First-principles data

According to r2SCAN, Ba₄AlSbO₈ (Cmmm) has a rms displacement along one axis at 298 K (Ba) of 0.078 Å, a rms displacement along one axis at 298 K (Al) of 0.078 Å, a rms displacement along one axis at 298 K (Sb) of 0.058 Å and a rms displacement along one axis at 298 K (O) of 0.085 Å.